Simulation summary

Compound, Symmetry, Case, Theory, Workfunction [eV]
(001) Hf₅TaRu₆ surface, "Immm, no. 71", 13.6-Å-thick slab, GGA-PBEsol, 4.35
(10-11) Cr₂Rh₂C surface, "R-3m, no. 166", 4.7-Å-thick slab, GGA-PBEsol, 4.80